Calculated properties

Task: estimate the r2SCAN+rVV10 result for 1T-palladium disulfide (No. 164).
Answer: Pd 4d electron count per atom (filled states) 8.5, centre of gravity of the occupied Pd 4d states with respect to the Fermi energy -4.52 eV, S 3p electron count per atom (filled states) 4.3 and centre of gravity of the occupied S 3p states with respect to the Fermi energy -3.80 eV

Q: What does r2SCAN+rVV10 give for Cd₅PbCl₁₂ (No. 12)?
A: The Pb 6s electron count per atom (filled states) is 2.0, the centroid of the occupied Pb 6s PDOS (E_VBM = 0) is -5.78 eV, the Pb 6p electron count per atom (filled states) is 1.3, the Cd 4d electron count per atom (filled states) is 10, the centroid of the occupied Cd 4d PDOS (E_VBM = 0) is -7.04 eV and the Cl 3p electron count per atom (filled states) is 5.6.

Task: estimate the DFT (r2SCAN) result for WThB₄ (No. 65).
Answer: Th 6d electron count per atom (filled states) 2.5, centre of gravity of the occupied Th 6d states with respect to the Fermi energy -4.24 eV, Th 5f electron count per atom (filled states) 0.7, centre of gravity of the occupied Th 5f states with respect to the Fermi energy -2.50 eV, W 5d electron count per atom (filled states) 4.7 and centre of gravity of the occupied W 5d states with respect to the Fermi energy -3.50 eV

Task: estimate the r2SCAN+U+rVV10 result for TlHgMnCl5 (C2/c).
Answer: Tl 6s electron count per atom (filled states) 2.0, centroid of the occupied Tl 6s PDOS (E_VBM = 0) -2.88 eV, Tl 6p electron count per atom (filled states) 0.7, Hg 5d electron count per atom (filled states) 10, centroid of the occupied Hg 5d PDOS (E_VBM = 0) -5.60 eV and Mn 3d electron count per atom (filled states) 5.2

Q: What does r2SCAN+U give for Fe₃O₂F₄ (No. 6)?
A: The Fe 3d electron count per atom (filled states) is 5.8, the centroid of the occupied Fe 3d PDOS (E_VBM = 0) is -5.78 eV, the O 2p electron count per atom (filled states) is 5.2, the centroid of the occupied O 2p PDOS (E_VBM = 0) is -3.79 eV, the F 2p electron count per atom (filled states) is 5.7 and the centroid of the occupied F 2p PDOS (E_VBM = 0) is -5.81 eV.

Q: What does r2SCAN+rVV10 give for Au₂AgGeTe₄ (No. 121)?
A: The Ag 4d electron count per atom (filled states) is 9.8, the centre of gravity of the occupied Ag 4d states with respect to the Fermi energy is -4.30 eV, the Au 5d electron count per atom (filled states) is 9.7, the centre of gravity of the occupied Au 5d states with respect to the Fermi energy is -4.16 eV, the Ge 4s electron count per atom (filled states) is 1.5 and the centre of gravity of the occupied Ge 4s states with respect to the Fermi energy is -9.37 eV.

Task: estimate the r2SCAN+rVV10 result for Ba3P2 (I-42d).
Answer: Ba 5p electron count per atom (filled states) 6.0, centroid of the occupied Ba 5p PDOS (E_VBM = 0) -13.11 eV, P 3p electron count per atom (filled states) 4.9 and centroid of the occupied P 3p PDOS (E_VBM = 0) -0.90 eV

Task: estimate the DFT (r2SCAN) result for Hf3GeC (Cmcm).
Answer: C 2p electron count per atom (filled states) 3.3 and centre of gravity of the occupied C 2p states with respect to the Fermi energy -3.47 eV

Q: What does DFT (r2SCAN) give for SrRhAsO6 (P312)?
A: The O 2p electron count per atom (filled states) is 4.9 and the centroid of the occupied O 2p PDOS (E_VBM = 0) is -3.32 eV.

Task: estimate the DFT (r2SCAN) result for AgLi₂AsO₄ (No. 121).
Answer: O 2p electron count per atom (filled states) 5.1 and centroid of the occupied O 2p PDOS (E_VBM = 0) -3.58 eV

Task: estimate the DFT (r2SCAN) result for InPd₅Y₁₂ (No. 71).
Answer: Y 4d electron count per atom (filled states) 2.0, centre of gravity of the occupied Y 4d states with respect to the Fermi energy -1.55 eV, Pd 4d electron count per atom (filled states) 9.2, centre of gravity of the occupied Pd 4d states with respect to the Fermi energy -3.67 eV, In 5s electron count per atom (filled states) 1.2 and centre of gravity of the occupied In 5s states with respect to the Fermi energy -5.67 eV

Q: What does DFT (r2SCAN) give for Pd₆Ni₂Mn (No. 12)?
A: The Mn 3d electron count per atom (filled states) is 5.5, the centre of gravity of the occupied Mn 3d states with respect to the Fermi energy is -2.80 eV, the Ni 3d electron count per atom (filled states) is 8.7, the centre of gravity of the occupied Ni 3d states with respect to the Fermi energy is -2.11 eV, the Pd 4d electron count per atom (filled states) is 9.3 and the centre of gravity of the occupied Pd 4d states with respect to the Fermi energy is -2.84 eV.